Computed values

optB86b-vdW predicts that a 4-layer stack of H-MoTe2 in AbA BcB CbC AcA stacking (sites lettered from the bottom, anions in capitals) (remark: not checked against measurements; sensitive to the choice of valence shells) has an interlayer binding energy (per interface) of 25.31 meV/Å².

rev-vdW-DF2 gives a stack of α-In2Se3-type In2S3 (fourfold side down), α-In2Se3-type In2S3 (fourfold side up) and α-In2Se3-type In2S3 (fourfold side up) (bottom to top) in AbBcA BaCcB CbAaC stacking (sites lettered from the bottom, anions in capitals) (remark: not checked against measurements; rough, as the gap is nearly or fully closed; this method probably binds layers somewhat too strongly) an interlayer binding energy (per interface) of 16.52 meV/Å².